Crystal & System & Theory & Remark & Shortest interatomic distance between N and F [Å] & avg. bond-vector change (far from dopants) [Å] \\
\hline
free-standing Hf$_{0.5}$Zr$_{0.5}$O$_2$ slab (parent phase: monoclinic P21/c, orientation: (001), cation layers: 6) & Hf and Zr in alternate planes, 2×1 cell, bare, doped with 1 N for O and 1 F for O per 53 Å² cell, dopants in the second cation layer at the face with the lower vacuum level before doping & r2SCAN+rVV10 & not checked against measurements & 3.85 & 0.01 \\